First-principles data

At the DFT-r2SCAN level, a random alloy of Ni0.75Fe2.25Ge (Pm-3m) shows a ⟨d_NN(Ni–Ni)⟩ of 2.56 Å, a mean separation between nearest-neighbor nickel and iron atoms of 2.58 Å, a mean separation between nearest-neighbor nickel and germanium atoms of 2.54 Å, a ⟨d_NN(Fe–Fe)⟩ of 2.57 Å and a mean separation between nearest-neighbor iron and germanium atoms of 2.59 Å.
According to DFT-r2SCAN, a random alloy of Zn0.625Cu0.375O (P63mc) has a mean separation between nearest-neighbor zinc and oxygen atoms of 1.97 Å and a mean separation between nearest-neighbor copper and oxygen atoms of 1.96 Å.
At the r2SCAN+rVV10 level, a random alloy of HfS1.259Se0.741 (P-3m1) shows a mean separation between nearest-neighbor hafnium and sulfur atoms of 2.54 Å and a mean separation between nearest-neighbor hafnium and selenium atoms of 2.67 Å.
According to DFT-r2SCAN, a random mixed crystal of BixEu1−xVO4 (x = 0.5) (I41/amd, No. 141) has a mean separation between nearest-neighbor bismuth and oxygen atoms of 2.44 Å and a mean separation between nearest-neighbor europium and oxygen atoms of 2.42 Å.
At the DFT-r2SCAN level, a random alloy of Fe1.5Cu1.5Sn (P63/mmc) shows a ⟨d_NN(Fe–Fe)⟩ of 2.63 Å, a mean separation between nearest-neighbor iron and copper atoms of 2.72 Å, a mean separation between nearest-neighbor iron and tin atoms of 2.77 Å, a ⟨d_NN(Cu–Cu)⟩ of 2.68 Å and a mean separation between nearest-neighbor copper and tin atoms of 2.74 Å.
According to DFT-r2SCAN, a random alloy of Gd0.5Y0.5VO4 (I41/amd) has a mean separation between nearest-neighbor gadolinium and oxygen atoms of 2.40 Å and a mean separation between nearest-neighbor yttrium and oxygen atoms of 2.38 Å.
At the DFT-r2SCAN level, a random mixed crystal of (LaxLu1−x)2O3 (x = 0.375) (Ia-3, No. 206) shows a mean separation between nearest-neighbor lanthanum and oxygen atoms of 2.41 Å and a mean separation between nearest-neighbor lutetium and oxygen atoms of 2.26 Å.
According to r2SCAN+rVV10, a random mixed crystal of WxTa1−xS2 (x = 0.25) (R3m, No. 160) has a mean separation between nearest-neighbor tungsten and sulfur atoms of 2.43 Å and a mean separation between nearest-neighbor tantalum and sulfur atoms of 2.46 Å.